{"formula": "silicon diselenide (SiSe2)", "sg": "I-42d, tetragonal", "xc": "rSCAN", "remark": "doubtful: it includes the strain energy of another functional's geometry", "formation energy [eV/atom]": -0.50, "experiment": "SiSe2 (phase not stated): formation enthalpy -177.6 kJ/mol (single crystal, 298.15 K, fluorine combustion calorimetry)"}
{"formula": "indium gallium antimonide In3Ga4Sb7", "sg": "R3m, rhombohedral", "xc": "DFT (PBEsol)", "formation energy [eV/atom]": -0.08}